DFT results

Within RPBE, diffusion of the pair of substitutional Cl and a vacancy on Si sites along the Σ5 (310)[001] symmetric tilt grain boundary in fluorite NiSi2 (remark: not checked against measurements; a lower path may exist) is found to have a barrier height for diffusive migration along [001] of 1.56 eV, a barrier height for diffusive migration along [1-30] of 2.03 eV, a migration barrier along the easiest direction, referenced to bulk of 0.01 eV and a migration barrier in the easiest direction minus the bulk's, plus the segregation energy of -0.98 eV.
Vacancy-mediated migration of zirconium in Ti5Si3 in P63/mcm (substitutional on the Ti site, paired with V_Ti) was studied in r2SCAN (remark: not checked against measurements; a structure wasn't relaxed in its final electronic state; activation energies built on it missed their lab check), where its energy barrier for migration parallel to [001] equals 2.94 eV, its upper bound on the 3D migration barrier equals 3.88 eV and its highest transition-state energy among the impurity hops, referenced to the ground-state impurity–vacancy complex equals 2.74 eV.